Computed values

With HSE06, we obtain for F on O's site in a stack of monoclinic HfO2(010) between TiN(001) electrodes with 7.5 more O per nm² (1.6 Å from the terminating plane of the electrode at interface 1, local bonding 1 Hf + 1 Ti, density per area 9.4×10¹³ cm⁻²) (remark: one site in one model; only its sign was checked against measurements) an electron injection barrier shift (positive = EWF increase) of -0.09 eV. Calculations on a Ru vacancy in a stack of amorphous SiO2 between Ru(0001) electrodes with 1.1 more O per nm² (electrode side of interface 1, 4.2 Å from the interface, 12 Ru neighbours, 10.5×10¹³ /cm²) with PBEsol (remark: one site in one model; only its sign was checked against measurements) yield an electron injection barrier shift (positive = EWF increase) of 0.00 eV. With HSE06, we obtain for Cl on N's site in a stack of orthorhombic Hf0.5Zr0.5O2 between TiN(111) electrodes with 5.6 more O per nm² (0.9 Å inside the electrode from interface 1, at a site bonded to 6 Ti, 6.3×10¹³ per cm²) (remark: one site in one model; run without spin; only its sign was checked against measurements) an electron injection barrier shift (positive = EWF increase) of 0.12 eV. With HSE06, we obtain for the H_O defect in a W(110)/m-HfO2(010)/W(110) MIM structure with 5.6 additional O atoms per nm² (1.8 Å from the terminating plane of the electrode at interface 1, local bonding 2 Hf + 2 W, density per area 9.4×10¹³ cm⁻²) (remark: one site in one model; includes a wider rearrangement of the stack; another form of the defect shifts it differently; only its sign was checked against measurements) an electron injection barrier shift (positive = EWF increase) of 0.32 eV. With HSE06, we obtain for V_O in TaN(001)/a-HfO2/TaN(001) with 4.8 additional O/nm² (3-fold Hf-coordinated site in a-HfO2, 4.1 Å from the electrode's outermost plane at interface 1, 8.0×10¹³ cm⁻²) (remark: one site in one model; includes a wider rearrangement of the stack; only its sign was checked against measurements) an electron injection barrier shift (positive = EWF increase) of -0.31 eV. Calculations on interstitial O in a stack of amorphous Al2O3 between W(110) electrodes with 6.2 more O per nm² (depth in electrode 3.3 Å (from interface 1), sheet density 8.8×10¹³ cm⁻²) with PBEsol (remark: one site in one model; only its sign was checked against measurements) yield an electron injection barrier shift (positive = EWF increase) of 0.00 eV. With r2SCAN, we obtain for interstitial O in a stack of monoclinic HfO2(010) between Mo(110) electrodes with 5.6 more O per nm² (1.5 Å from the electrode's outer plane at interface 2, 9.4×10¹³ per cm²) (remark: one site in one model; only its sign was checked against measurements) an electron injection barrier shift (positive = EWF increase) of 0.02 eV. With LAK, we obtain for an N vacancy in a stack of monoclinic ZrO2(010) between TiN(001) electrodes with 5.5 more O per nm² (electrode side of interface 1, 4.3 Å from the interface, 6 Ti neighbours, 9.2×10¹³ /cm²) (remark: one site in one model; only its sign was checked against measurements) an electron injection barrier shift (positive = EWF increase) of 0.01 eV. Calculations on Al on Pt's site in a stack of monoclinic HfO2(010) between Pt(111) electrodes (in the electrode's outer plane at interface 1, at a site bonded to 1 O + 9 Pt, 9.4×10¹³ per cm²) with HSE06 (remark: one site in one model; run without spin; only its sign was checked against measurements) yield an electron injection barrier shift (positive = EWF increase) of -0.03 eV. With LAK, we obtain for an O vacancy in a stack of amorphous SiO2 sandwiched between W(110) electrodes, with an excess of 1.8 O per nm² (2-fold Si-coordinated site in a-SiO2, 3.9 Å from the electrode's outermost plane at interface 1, 8.8×10¹³ cm⁻²) (remark: one site in one model; only its sign was checked against measurements) an electron injection barrier shift (positive = EWF increase) of -0.07 eV. With LAK, we obtain for F on O's site in a stack of amorphous HfO2 and amorphous SiO2 between TiN(001) electrodes with 1.7 more O per nm² (site 2.1 Å from the electrode's outer plane (interface 1, amorphous HfO2), 2 Hf + 1 Ti neighbours, 8.6×10¹³ /cm²) (remark: one site in one model; only its sign was checked against measurements) an electron injection barrier shift (positive = EWF increase) of -0.17 eV. With LAK, we obtain for O interstitial in a TaN(001)/amorphous Al2O3/TaN(001) stack with 4.8 additional O per nm² (depth in electrode 3.3 Å (from interface 1), sheet density 8.0×10¹³ cm⁻²) (remark: one site in one model; only its sign was checked against measurements) an electron injection barrier shift (positive = EWF increase) of -0.01 eV.